{"formula": "the gas-phase protolysis TiH2Br2 + H2 → TiH3Br + HBr", "xc": "ωB97M-V//ωB97X-D3(BJ)", "remark": "this method missed its lab check on transition metals' reaction enthalpies", "reaction enthalpy at 298 K [kJ/mol]": 187.9, "Gibbs energy of reaction at 100 °C and 1 bar [kJ/mol]": 179.8, "Gibbs energy of reaction at 200 °C and 1 bar [kJ/mol]": 177.6, "Gibbs energy of reaction at 300 °C and 1 bar [kJ/mol]": 175.5, "Gibbs energy of reaction at 400 °C and 1 bar [kJ/mol]": 173.4}